Calculated properties

Calculations on the reaction Ir(C2H4)2(Cp)* → Ir(C2H4)2* + (Cp)* on Ir(211) precovered with 7.7 O per nm² (1.82 nm² cell) with RPBE//rev-vdW-DF2 (remark: the barrier may be too high, as the path starts above the reactants' lowest state; a lower path may have been missed; any barrier to entering the layer is left out; DFT didn't follow the whole path) yield an ETS relative to the gas-phase reactant of 1.55 eV. With RPBE//rev-vdW-DF2, we obtain for the reaction Al(iPr-amd)Cl2* → AlCl2* + iPr-amd* on Al-terminated Ni2Al3(10-11) (iPr-amd: N,N'-diisopropylacetamidinate) an ETS relative to the gas-phase reactant of 0.96 eV. With RPBE//rev-vdW-DF2, we obtain for bond scission in Si3H8* to give SiH3SiH2* and SiH3* on Si-terminated NbSi2(10-12) with a pre-existing I adlayer of 5.2 atoms per nm² (1.53 nm² cell) (remark: DFT didn't follow the whole path) an ETS relative to the gas-phase reactant of 1.87 eV. With optB88-vdW//rev-vdW-DF2, we obtain for the reaction HCHO* → HCO* + H* on Rh(111) precovered with 3.0 CH2CHCH2 per nm² (1.01 nm² cell) (remark: the same calculation in rev-vdW-DF2 missed its lab check on clean surfaces' barriers; any barrier to entering the layer is left out) an ETS relative to the gas-phase reactant of -0.93 eV. With optB88-vdW//rev-vdW-DF2, we obtain for SiH2I2* → SiH2I* + I* on the Si-terminated TaSi2(10-12) surface with 7.9 CH3/nm² preadsorbed (1.53 nm² cell) (remark: the same calculation in rev-vdW-DF2 missed its lab check on clean surfaces' barriers; the layer has a lower arrangement that the search missed; the surface itself rearranges; a lower path, on which other bonds change too, may exist; the barrier may be too low, as DFT didn't follow the whole path) an ETS relative to the gas-phase reactant of 1.49 eV. With r2SCAN+rVV10//rev-vdW-DF2, we obtain for the elementary step CH3OH* → CH2OH* + H* on CO-covered Mo(110) with 7.1 preadsorbed CO per nm² (1.12 nm² cell) (remark: the same calculation in rev-vdW-DF2 missed its lab check on clean surfaces' barriers; any barrier to entering the layer is left out) an ETS relative to the gas-phase reactant of -0.56 eV. With r2SCAN+rVV10//rev-vdW-DF2, we obtain for the reaction NiCl2* → NiCl* + Cl* on Si-terminated NiSi2(111) precovered with 15.6 Si per nm² (1.15 nm² cell) (remark: the same calculation in rev-vdW-DF2 missed its lab check on clean surfaces' barriers) an ETS relative to the gas-phase reactant of -2.87 eV and a ΔΔE_TS (covered − clean, each vs. gas phase) of -0.03 eV. Calculations on the surface reaction Al(C2H5)3(ads) → Al(C2H5)2(ads) + C2H5(ads) on Al/Rh-terminated RhAl(110) with preadsorbed Rh at a coverage of 15.8 nm⁻² (1.01 nm² cell) with optB88-vdW//rev-vdW-DF2 (remark: the same calculation in rev-vdW-DF2 missed its lab check on clean surfaces' barriers) yield an ETS relative to the gas-phase reactant of -3.01 eV and a ΔΔE_TS (covered − clean, each vs. gas phase) of -1.58 eV. With r2SCAN+rVV10//rev-vdW-DF2, we obtain for the decomposition of Ta(CH3)3Cl2* to Ta(CH3)3Cl* + Cl* over aluminum-terminated Al3Ta(110) with preadsorbed tantalum (17.9 atoms/nm²) (1.4 nm² cell) (remark: the same calculation in rev-vdW-DF2 missed its lab check on clean surfaces' barriers) an ETS relative to the gas-phase reactant of -6.05 eV. Calculations on RuCl4(a) → RuCl3(a) + Cl(a) on the Ru(0001) surface with a preadsorbed boron density of 23.6 atoms/nm² (1.02 nm² cell) with rev-vdW-DF2 (remark: this method missed its lab check on clean surfaces' barriers; the layer has a lower arrangement that the search missed; the barrier may be far too high, as the path may not begin at the reactant's lowest pose; the layer rearranges into a higher form than its reference, and a lower one may exist; the search may have missed a lower arrangement of the layer) yield an ETS relative to the gas-phase reactant of -4.12 eV and a ΔΔE_TS (covered − clean, each vs. gas phase) of 1.79 eV. With rev-vdW-DF2, we obtain for the surface reaction SiHCl3* → SiCl3* + H* on silicon-terminated tetragonal MoSi2(112) precovered with 1.8 C6H6/nm² (1.65 nm² cell) (remark: this method missed its lab check on clean surfaces' barriers; any barrier to entering the layer is left out; only an estimate, as no saddle converged) an ETS relative to the gas-phase reactant of -0.11 eV. Calculations on the reaction H2* → 2 H* on Al-terminated Al3Ti(110) precovered with 8.6 I per nm² (1.4 nm² cell) with rev-vdW-DF2 (remark: this method missed its lab check on clean surfaces' barriers; the layer has a lower arrangement that the search missed; the surface itself rearranges; counts from the reactant's rearranged layer; the top may be too high, as its layer is in a higher form than the reactant's; the search may have missed a lower arrangement of the layer; may include a further rebuilding of the surface; a lower path may have been missed; DFT didn't follow the whole path) yield an ETS relative to the gas-phase reactant of 1.34 eV.